Simulation summary

gaseous AlH2(tBu) by PBE0-D3(BJ) => dipole moment μ 0.65 D, highest occupied molecular orbital (HOMO) energy -6.94 eV, calculated HOMO/LUMO gap, ΔEH-L 5.57 eV, E_ZPVE 349.1 kJ mol⁻¹, S° at T = 298 K 361 J/(mol K), harmonic wavenumber of the strongest infrared band 1893 cm^-1
gaseous Ta(NtBu)(OH), name: (tert-butylimido)(hydroxo)tantalum by ωB97M-V without VV10//ωB97X-D3(BJ) (remark: spin-contaminated) => molecular dipole moment 1.32 D
gaseous AsOCl3, name: trichlorooxoarsenic by ωB97M-V without VV10//ωB97X-D3(BJ) => molecular dipole moment 2.61 D
gaseous NiCl2(PH3), name: dichloro(phosphine)nickel by ωB97M-V without VV10//ωB97X-D3(BJ) => molecular dipole moment 4.84 D
isolated Ga⁰–Pd⁰ atom pair, lowest electronic state found, positive if the Pd end is positive by scalar-relativistic r2SCAN => electric dipole moment at an internuclear distance of 0.3 Å -1.27 D, electric dipole moment at an internuclear distance of 0.35 Å -0.46 D, electric dipole moment at an internuclear distance of 0.4 Å 0.30 D, electric dipole moment at an internuclear distance of 0.45 Å 2.28 D, electric dipole moment at an internuclear distance of 0.5 Å -1.04 D, electric dipole moment at an internuclear distance of 0.6 Å -1.77 D
gaseous ZrPhCl3, name: trichloro(phenyl)zirconium by ωB97M-V without VV10//ωB97X-D3(BJ) => molecular dipole moment 2.48 D
gaseous BMe(NEt2), name: (diethylamido)(methyl)boron by ωB97M-V without VV10//ωB97X-D3(BJ) => molecular dipole moment 1.97 D
gaseous AuMe(SMe2) by PBE0-D3(BJ) => dipole moment μ 5.15 D, highest occupied molecular orbital (HOMO) energy -6.42 eV, calculated HOMO/LUMO gap, ΔEH-L 5.92 eV, E_ZPVE 297.2 kJ mol⁻¹, S° at T = 298 K 402 J/(mol K), harmonic wavenumber of the strongest infrared band 3032 cm^-1
isolated Tc⁰–Rh⁰ atom pair, lowest electronic state found, positive if the Rh end is positive by scalar-relativistic r2SCAN => electric dipole moment at an internuclear distance of 0.7 Å -1.68 D, electric dipole moment at an internuclear distance of 0.8 Å -1.91 D, electric dipole moment at an internuclear distance of 0.9 Å -2.01 D, electric dipole moment at an internuclear distance of 1 Å -2.03 D, electric dipole moment at an internuclear distance of 1.1 Å -0.55 D, electric dipole moment at an internuclear distance of 1.2 Å -0.62 D
gaseous RhMe(CO)2, name: dicarbonyl(methyl)rhodium by ωB97M-V without VV10//ωB97X-D3(BJ) => molecular dipole moment 1.86 D
gaseous Bi(OiPr)3 by PBE0-D3(BJ) => dipole moment μ 0.36 D, highest occupied molecular orbital (HOMO) energy -7.25 eV, calculated HOMO/LUMO gap, ΔEH-L 6.57 eV, E_ZPVE 769.6 kJ mol⁻¹, S° at T = 298 K 578 J/(mol K), harmonic wavenumber of the strongest infrared band 3130 cm^-1
gaseous quartet Rh(CH3)F5 by ωB97X-D3(BJ) (remark: a species has a lower, rearranged form; a species is a high-lying quartet, not what would really form) => molecular dipole moment 4.80 D
isolated Ar⁰–Cs⁰ atom pair, lowest electronic state found, positive if the Cs end is positive by scalar-relativistic r2SCAN => electric dipole moment at an internuclear distance of 1.2 Å 0.61 D, electric dipole moment at an internuclear distance of 1.3 Å 0.55 D, electric dipole moment at an internuclear distance of 1.4 Å -0.56 D, electric dipole moment at an internuclear distance of 1.5 Å -1.99 D, electric dipole moment at an internuclear distance of 1.6 Å -1.61 D, electric dipole moment at an internuclear distance of 1.8 Å -0.49 D
isolated F⁰–Re⁰ atom pair, lowest electronic state found, positive if the Re end is positive by scalar-relativistic r2SCAN => electric dipole moment at an internuclear distance of 1.1 Å -2.54 D, electric dipole moment at an internuclear distance of 1.2 Å -1.80 D, electric dipole moment at an internuclear distance of 1.3 Å -1.13 D, electric dipole moment at an internuclear distance of 1.4 Å -0.79 D, electric dipole moment at an internuclear distance of 1.5 Å -0.14 D, electric dipole moment at an internuclear distance of 1.6 Å 0.58 D
gaseous AlCl2(Me-amd), name: dichloro(N,N'-dimethylacetamidinato)aluminium by ωB97M-V without VV10//ωB97X-D3(BJ) => molecular dipole moment 6.67 D
isolated Mg⁰–As⁰ atom pair, lowest electronic state found, positive if the As end is positive by scalar-relativistic r2SCAN => electric dipole moment at an internuclear distance of 1.8 Å -4.10 D, electric dipole moment at an internuclear distance of 2 Å -4.65 D, electric dipole moment at an internuclear distance of 2.2 Å -4.94 D, electric dipole moment at an internuclear distance of 2.4 Å -1.30 D
gaseous Ir(C7H5O2)(CO)2 (C7H5O2 has SMILES O=c1cccccc1[O-]), from the crystal with space group P21/c, 4 formula units per primitive cell, hypothetical packing copied from the Rh analogue by rev-vdW-DF2 => molecular dipole moment 7.01 D, average Ir–C bond length 1.845 Å, average Ir–O bond length 2.042 Å
gaseous GaMe2(SiMe3) by PBE0-D3(BJ) => dipole moment μ 0.34 D, highest occupied molecular orbital (HOMO) energy -6.39 eV, calculated HOMO/LUMO gap, ΔEH-L 5.22 eV, E_ZPVE 477.5 kJ mol⁻¹, S° at T = 298 K 510 J/(mol K), harmonic wavenumber of the strongest infrared band 867 cm^-1
gaseous [SnMe2]2 by PBE0-D3(BJ) => dipole moment μ 0.58 D, highest occupied molecular orbital (HOMO) energy -5.60 eV, calculated HOMO/LUMO gap, ΔEH-L 2.81 eV, E_ZPVE 374.6 kJ mol⁻¹, S° at T = 298 K 492 J/(mol K), harmonic wavenumber of the strongest infrared band 774 cm^-1
isolated Mo⁰–Pd⁰ atom pair, lowest electronic state found, positive if the Pd end is positive by scalar-relativistic r2SCAN => electric dipole moment at an internuclear distance of 0.7 Å -3.41 D, electric dipole moment at an internuclear distance of 0.8 Å -3.24 D, electric dipole moment at an internuclear distance of 0.9 Å -3.47 D, electric dipole moment at an internuclear distance of 1 Å -3.67 D, electric dipole moment at an internuclear distance of 1.1 Å -3.72 D, electric dipole moment at an internuclear distance of 1.2 Å -0.20 D
gaseous CoCl by PBE0-D3(BJ) => dipole moment μ 4.77 D, highest occupied molecular orbital (HOMO) energy -6.14 eV, calculated HOMO/LUMO gap, ΔEH-L 3.06 eV, E_ZPVE 2.5 kJ mol⁻¹, S° at T = 298 K 243 J/(mol K), harmonic wavenumber of the strongest infrared band 418 cm^-1
an isolated pair of neutral Ag and W atoms, lowest electronic state found, positive if the W end is positive by scalar-relativistic r2SCAN => electric dipole moment at an internuclear distance of 0.9 Å 3.01 D, electric dipole moment at an internuclear distance of 1 Å 3.10 D, electric dipole moment at an internuclear distance of 1.1 Å 3.14 D, electric dipole moment at an internuclear distance of 1.2 Å 1.22 D, electric dipole moment at an internuclear distance of 1.3 Å 1.47 D, electric dipole moment at an internuclear distance of 1.4 Å 2.65 D
gaseous AuMe3(N2) by PBE0-D3(BJ) => dipole moment μ 1.10 D, highest occupied molecular orbital (HOMO) energy -6.54 eV, calculated HOMO/LUMO gap, ΔEH-L 4.80 eV, E_ZPVE 306.7 kJ mol⁻¹, S° at T = 298 K 420 J/(mol K), harmonic wavenumber of the strongest infrared band 3033 cm^-1
isolated Al⁰–Tc⁰ atom pair, lowest electronic state found, positive if the Tc end is positive by scalar-relativistic r2SCAN => electric dipole moment at an internuclear distance of 0.2 Å -0.71 D, electric dipole moment at an internuclear distance of 0.25 Å -1.36 D, electric dipole moment at an internuclear distance of 0.3 Å -1.79 D, electric dipole moment at an internuclear distance of 0.35 Å -2.03 D, electric dipole moment at an internuclear distance of 0.4 Å -5.30 D, electric dipole moment at an internuclear distance of 0.45 Å 2.64 D
gaseous WF2Cl3, name: trichlorodifluorotungsten by ωB97M-V without VV10//ωB97X-D3(BJ) => molecular dipole moment 0.19 D
gaseous Sn(allyl)Cl3, name: (allyl)trichlorotin by ωB97M-V without VV10//ωB97X-D3(BJ) => molecular dipole moment 3.26 D
gaseous Ru(CO)4(PMe3) by PBE0-D3(BJ) => dipole moment μ 5.46 D, highest occupied molecular orbital (HOMO) energy -6.27 eV, calculated HOMO/LUMO gap, ΔEH-L 5.54 eV, E_ZPVE 388.9 kJ mol⁻¹, S° at T = 298 K 539 J/(mol K), harmonic wavenumber of the strongest infrared band 2044 cm^-1
gaseous W(CO)3, name: tricarbonyltungsten by ωB97M-V without VV10//ωB97X-D3(BJ) => molecular dipole moment 6.80 D
isolated Ru⁰–I⁰ atom pair, lowest electronic state found, positive if the I end is positive by scalar-relativistic r2SCAN => electric dipole moment at an internuclear distance of 2.4 Å -3.28 D
gaseous Ir(C12H21Si)(C2H4)2 (C12H21Si has SMILES Cc1c(C)c([Si](C)(C)C)[c-](C)c1C), from the crystal with space group P-1, 2 formula units per primitive cell, hypothetical packing copied from the Rh analogue by rev-vdW-DF2 => molecular dipole moment 2.49 D, average Ir–C bond length 2.195 Å
an isolated pair of neutral Y and Mo atoms, lowest electronic state found, positive if the Mo end is positive by scalar-relativistic r2SCAN => electric dipole moment at an internuclear distance of 1.3 Å 0.00 D, electric dipole moment at an internuclear distance of 1.4 Å -0.39 D, electric dipole moment at an internuclear distance of 1.5 Å -0.85 D, electric dipole moment at an internuclear distance of 1.6 Å -1.32 D, electric dipole moment at an internuclear distance of 1.8 Å -2.43 D, electric dipole moment at an internuclear distance of 2 Å -2.54 D
isolated F⁰–In⁰ atom pair, lowest electronic state found, positive if the In end is positive by scalar-relativistic r2SCAN => electric dipole moment at an internuclear distance of 0.5 Å -1.25 D, electric dipole moment at an internuclear distance of 0.6 Å -1.13 D, electric dipole moment at an internuclear distance of 0.7 Å -1.49 D, electric dipole moment at an internuclear distance of 0.8 Å -1.73 D, electric dipole moment at an internuclear distance of 0.9 Å -1.74 D, electric dipole moment at an internuclear distance of 1 Å -3.77 D